Calculated properties

formula, system, method, remark, result
alpha-quartz silicon dioxide, "substitutional Ga on the Si site next to Cu in an interstitial position, charge -1, spin 1/2, about C1 symmetry, nucleus: O with 2 Si at 1.61 to 1.69 Å, 2.77 Å from the atom with the most spin", DD-PBE0 on HSE06 geometries, this charge is never the stable one, isotropic ¹⁷O hyperfine coupling a -106 MHz; axial ¹⁷O hyperfine coupling b (A∥ = a + 2b) -19.1 MHz; quadrupole coupling eQVzz/h of ¹⁷O -4.92 MHz; net spin on the atom (in its Voronoi cell) 0.124 electrons
Pt at the coincidence interface of Ru(0001) with β-Si3N4(0001), "one solute atom per 1.58 nm², matched at 25:3 surface cells, rotated by 30°, Si3N4 strained by 2.6% and 2.6%", RPBE, "the same calculation in r2SCAN missed its lab check; an idealized interface, with no sites tried inside the Si3N4; the fracture surfaces are metastable", Rice-Wang change in the work of separation per solute atom (negative if embrittling) (solute on the Ru fracture surface) -0.07 eV
additional O atom in a-Zr41Si11N48, "in one cell, at the most stable site, with nearby atoms Zr 2.13, Zr 2.16, Zr 2.18, Zr 2.24 Å away, without zero-point energy", RPBE on rescaled r2SCAN geometries, "not checked against measurements; a most stable site has a host atom moved to another place, and a lower one may have been missed; a learned potential made the glass", "solution energy at the most stable site (per atom, from triplet O2 gas) -4.10 eV"
non-crystalline In2O3, "O atom (bonded to 3 In; 2.86 Å from the defect) at an O vacancy holding two H (charge +2; as one H on metal and a hydroxyl; the missing O was bonded to 4 In; nearest metals In at 2.1 Å, In at 2.1 Å, In at 2.4 Å, In at 2.6 Å and In at 3.5 Å)", r2SCAN meta-GGA, such values missed their lab check; a learned potential made the glass, quadrupole coupling C_Q of ¹⁷O -5.23 MHz; field-gradient asymmetry η 0.65
amorphous InZnO_x (In/Zn = 5/1), "O atom (bonded to 2 In and 2 Zn; 3.59 Å from the defect) at an O vacancy (charge 0; the missing O was bonded to 2 In and 1 Zn; nearest metals In at 1.2 Å, In at 2.1 Å, Zn at 2.2 Å, Zn at 3.1 Å and In at 3.4 Å)", r2SCAN meta-GGA, such values missed their lab check; a learned potential made the glass, quadrupole coupling C_Q of ¹⁷O 2.53 MHz; field-gradient asymmetry η 0.15
interstitial oxygen near the 4H-SiC(0001)/Al2O3 interface, "5.0 Å into the 4H-SiC from interface 2, the C face, (000-1), of 4H-SiC against Al2O3, bonded to 1 C + 2 Si at charge +2, bonded to 3 Si at charge -2", r2SCAN meta-GGA, one site in one model; involves a charge that breaks a bond of the interface's own; the same calculation in HSE06 missed its lab check, transition level above valence band of 4H-SiC (0/-1) 1.97 eV
the reaction CH3OH* → CH2OH* + H* on Rh(211) precovered with 9.4 CO per nm², 1.07 nm² cell, harmonic transition-state theory on optB88-vdW//rev-vdW-DF2, "the same calculation in rev-vdW-DF2 missed its lab check on clean surfaces' barriers; the barrier may be far too high, as the path may not begin at the reactant's lowest pose", "log10 of the forward rate constant in s⁻¹ (200 °C) 3.4; log10 of the forward rate constant in s⁻¹ (300 °C) 5.2; log10 of the forward rate constant in s⁻¹ (400 °C) 6.4; log10 of the backward rate constant in s⁻¹ (300 °C, per site at unit coverages) 12.1"
aqueous-phase reaction between HCl and Ti(OH)3(NHTiF3) forming TiF3Cl and Ti(OH)3(NH2), "undissociated molecules at 1 mol/L in pure water, no explicit solvent", LC-ωPBE-D3(BJ)/SMD//B3LYP-D4, checked against only a few measurements, Gibbs energy of reaction at 25 °C -87.3 kJ/mol